First-principles data

Calculations on pyrochlore yttrium hafnate (Fd-3m) with r2SCAN meta-GGA yield a m_h* along the heaviest direction of 1.38 mₑ, a separation ΔE between the top valence band and the next lower band at the hole band edge of 0.00 eV, a minimum VB1–VB2 splitting over states near the VBM of 0.00 eV and an energy separation between the VBM and the opposite-spin valence band edge of 0.00 eV.
Calculations on Ba₃Ir(CN)₃ (P6₃/m) with r2SCAN meta-GGA yield a m_h* along the heaviest direction of 3.38 mₑ, a separation ΔE between the top valence band and the next lower band at the hole band edge of 0.00 eV, a minimum VB1–VB2 splitting over states near the VBM of 0.00 eV and an energy separation between the VBM and the opposite-spin valence band edge of 0.00 eV.